Computed values

1. Pm-3m VRh3(111) on R-3m Pt2Te3(0001): r2SCAN+rVV10 work of separation W_sep 2.04 J/m², shortest interatomic distance across the interface 2.54 Å, contact potential across the interface 0.50 eV
2. Cu (111)/Sc2O3 (110) (bixbyite structure) interface: r2SCAN+rVV10 (remark: this method failed a lab check: a work of adhesion's change between two substrates) work of separation W_sep 1.03 J/m², W_adh (upper limit 2 × metal surface energy) 1.03 J/m², contact angle 116 degrees
3. Cr2AlC (0001) grown on PbTi3O7 (001): r2SCAN+rVV10 (remark: this method failed a lab check: work of separation) work of separation W_sep 2.55 J/m²
4. ScNi2/GaN (0001): r²SCAN interface energy 0.25 J/m²
5. amorphous Ca0.6Be0.4O1 on GaN: r2SCAN with hybrid band edges (remark: a learned potential made the glass) VBO (barrier for holes) 1.244 eV
6. In0.9375Al0.0625As/GaAs0.25Sb0.75 on GaSb(001): HSE06+SOC Ec(GaAs0.25Sb0.75) - Ec(In0.9375Al0.0625As) 0.498 eV, Ev(In0.9375Al0.0625As) - Ev(GaAs0.25Sb0.75) -0.532 eV, computed band gap of In0.9375Al0.0625As 0.359 eV, computed band gap of GaAs0.25Sb0.75 0.325 eV
7. NiGe(001) contact to Ge(001) with nitrogen substituted for germanium at the interface, 1.03 x 10^14 cm^-2: r²SCAN (remark: another sort of site lies lower; the Fermi level reaches a band edge; an idealized interface; this method failed its lab check) electron SBH 0.30 eV, p-type Schottky barrier height 0.05 eV
8. Y2SiO5 (11-1)/Li3Sb (111) heterojunction: r2SCAN+rVV10 with HSE06 band edges Ev(Y2SiO5) - Ev(Li3Sb) -4.92 eV, Ec(Y2SiO5) - Ec(Li3Sb) 0.61 eV
9. P63mc PbI2(0001) on P42/mnm SnO2(100): r2SCAN+rVV10 with HSE06 band edges Ev(PbI2) - Ev(SnO2) 2.52 eV
10. cubic CuI (100)/AlInAs2 (001) [zincblende (100)] heterojunction, coincidence cell 4: HSE06 (remark: not checked against measurements) Ev(CuI) - Ev(AlInAs2) 0.57 eV, Ec(CuI) - Ec(AlInAs2) 1.70 eV
11. SrMg2N2 (0001) grown on WSe2 (0001): r2SCAN+rVV10 work of separation W_sep 0.46 J/m², shortest interatomic distance across the interface 2.89 Å, interface dipole -0.46 eV
12. Fm-3m NaF(100) on P4/nmm PrOBr(001): r2SCAN+rVV10 work of separation W_sep 0.18 J/m², shortest interatomic distance across the interface 3.00 Å, interface dipole -0.09 eV
13. Mo2N (100) grown on MgB4 (100): r2SCAN+rVV10 (remark: this method failed a lab check: work of separation) work of separation W_sep 2.12 J/m²
14. NaTlO2 (10-11) grown on AlN (10-10): r2SCAN+rVV10 work of separation W_sep 1.58 J/m², shortest interatomic distance across the interface 1.79 Å, interface dipole -1.52 eV
15. crystalline TiWN2/a-HfSiO4 interface: r2SCAN with HSE06 band edges (remark: a learned potential made the glass; doubtful) p-SBH 5.057 eV
16. monolayer WSSe (Se side down) on NiSi2(111): r2SCAN+rVV10 with HSE06 band edges (remark: this method failed a lab check: a barrier's change between two contacts, against spectra) n-SBH 1.066 eV, p-SBH 0.864 eV